First-principles data

SrMgLaIn, (110) surface slab, about 14 Å thick, with Cd for the outermost In by hybrid DFT (HSE06) → work function Φ 2.98 eV
BeZn2Se2Te [P3m1, trigonal] by DFT (PBEsol) → volume per atom 22.2 Å³ per atom
BaSb2Ga2O7 [R32] by DFT (PBEsol) → me* 0.94 mₑ
In2AsSb [P4/nmm], Si substituting for As, 1 in 8 by PET-MAD-S 1.6 (machine-learned potential) → energy of substitution 1.01 eV
ScTiAl6 [P4/mmm], neutral Sc-on-Al antisite (next to 8 Al and 4 Ti), 32-atom cell by HSE12s → DOS within ~0.4 eV of EF 0.337 states/eV per atom
VMoN2 [P-6m2] by BEEF-vdW → DOS within ~0.4 eV of EF 0.470 states/eV per atom
(001) Pu2Pt surface [Pnma, orthorhombic], 9.2 Å film by hybrid DFT (HSE06) → work function Φ 3.16 eV
MgV2P2O10 [C2/m, monoclinic], point defect Al_V, 1 in 6 by DFT (r2SCAN) → net magnetic moment of the simulation cell (spin only) 4 Bohr magnetons, largest local spin magnetic moment μ_spin 0.788 Bohr magnetons
Ru3Ir [P63/mmc], (0001) surface, 8.6 Å film by vdW-DF3-opt1 (remark: doubtful: it includes the strain energy of another functional's geometry) → surface energy 3.04 J/m²
Zr2RuGa3 [P63/mmc] by DFT (r2SCAN) → volume per atom 16.7 Å³ per atom
α-RuP4 [P21/c], Pb substituting for P (next to 3 P and 1 Ru), 1 in 24 by hybrid DFT (HSE06) → computed widest DOS gap near the Fermi level EF 0.668 eV, computed electronic gap between occupied and empty levels 0.000 eV [observed: undoped RuP4 (r, CdP4 type, P21/c): band gap 0.38 eV (powder, 300 to 500 K, thermal gap, twice the resistivity activation energy, resistivity vs temperature)]
Ge6SSeTe4 [P1, triclinic], point defect V_Ge^× (next to 1 S and 5 Te), 24-atom cell, from the pure elements by hybrid DFT (HSE06) (remark: doubtful: it includes the strain energy of another functional's geometry) → defect formation energy 0.66 eV